## Li2Ce2Ge3 [Cmcm]
DFT-r2SCAN results
net magnetic moment μ: 0.00 Bohr magnetons per atom

## Gd3Al5O12 garnet
DFT-r2SCAN results
net magnetic moment μ: 0.00 Bohr magnetons per atom

## Ni6Zn2N [P4/mmm]
DFT-r2SCAN results
net magnetic moment μ: 0.14 Bohr magnetons per atom

## GaCr3Se6 [P3m1]
DFT-r2SCAN results
net magnetic moment μ: 0.89 Bohr magnetons per atom

## ScMn2B4 [Immm]
DFT-r2SCAN results
net magnetic moment μ: 0.00 Bohr magnetons per atom

## WMnRhIr [Pmmm]
DFT-r2SCAN results
net magnetic moment μ: 0.50 Bohr magnetons per atom

## BaSr19 [P4/mmm]
DFT-r2SCAN results
net magnetic moment μ: 0.19 Bohr magnetons per atom

## Na2BiSnCl8 [P2/m]
r²SCAN+rVV10 results
net magnetic moment μ: 0.00 Bohr magnetons per atom

## KLi6RuO6 [R-3m]
DFT-r2SCAN results
net magnetic moment μ: 0.00 Bohr magnetons per atom

## Gd3MgAlS7 [P6_3]
DFT-r2SCAN results
net magnetic moment μ: 0.00 Bohr magnetons per atom

## Mn2P3 [C2/m]
DFT-r2SCAN results
net magnetic moment μ: 0.00 Bohr magnetons per atom

## Mn2Pt4Cu3 [C2/m]
DFT-r2SCAN results
net magnetic moment μ: 0.00 Bohr magnetons per atom

## VNi4Rh2 [P1]
DFT-r2SCAN results
net magnetic moment μ: 0.26 Bohr magnetons per atom

## KTlTcBr6 [P-31c]
r²SCAN+rVV10 results
net magnetic moment μ: 0.00 Bohr magnetons per atom

## Ba2SrCa [P2/m]
DFT-r2SCAN results
net magnetic moment μ: 0.00 Bohr magnetons per atom

## Sc2Ru5GeSi2 [P4/mbm]
DFT-r2SCAN results
net magnetic moment μ: 0.00 Bohr magnetons per atom

## Ti6CoSn2 [P-62m]
DFT-r2SCAN results
net magnetic moment μ: 0.00 Bohr magnetons per atom

## UNiZn [P-62m]
DFT-r2SCAN results
net magnetic moment μ: 0.00 Bohr magnetons per atom

## Cr3RhB3 [Cmcm]
DFT-r2SCAN results
net magnetic moment μ: 0.00 Bohr magnetons per atom

## Mg2In3VS8 [R-3m]
DFT-r2SCAN results
net magnetic moment μ: 0.00 Bohr magnetons per atom

## CrPd6Te2 [I4mm]
DFT-r2SCAN results
net magnetic moment μ: 0.00 Bohr magnetons per atom

## BaCuCoF6 [C2]
r²SCAN+U results
net magnetic moment μ: 0.00 Bohr magnetons per atom

## CrCu4Sn [F-43m]
DFT-r2SCAN results
net magnetic moment μ: 0.67 Bohr magnetons per atom

## K4MnBr6 [R-3c]
r²SCAN+U+rVV10 results
net magnetic moment μ: 0.00 Bohr magnetons per atom

## Co3Se4 [C2/m]
DFT-r2SCAN results
net magnetic moment μ: 0.00 Bohr magnetons per atom

## SrCuF6 [R-3m]
DFT-r2SCAN results
net magnetic moment μ: 0.12 Bohr magnetons per atom

## YSc2Cu [Pnma]
DFT-r2SCAN results
net magnetic moment μ: 0.00 Bohr magnetons per atom

## VRhAs [Pnma]
DFT-r2SCAN results
net magnetic moment μ: 0.00 Bohr magnetons per atom

## Bi3Cu2Sb3O14 [C2/m]
r²SCAN+U results
net magnetic moment μ: 0.00 Bohr magnetons per atom

## Ni9RuAl2 [P4/mmm]
DFT-r2SCAN results
net magnetic moment μ: 0.49 Bohr magnetons per atom

## MnSe2 [Cmce]
r²SCAN+rVV10 results
net magnetic moment μ: 1.00 Bohr magnetons per atom
observed: MnSe2 (P-3m1): saturation moment per atom = 1.3 μB (monolayer, film, approximate, MBE-grown on GaSe-seeded GaAs)

## ahlfeldite (NiSeO3·2H2O)
r²SCAN+U results
net magnetic moment μ: 0.00 Bohr magnetons per atom